With DFT (r2SCAN), we obtain for MgFe3Ni3P4 (P-6m2) a maximum atomic magnetic moment μ_max of 2.14 μB, a magnetisation μ0M of 0.00 T, a magnitude of the spin polarization at the Fermi level of 0.00 % and a lowest energy among non-FM spin configurations, referenced to FM of -34 meV per magnetic atom.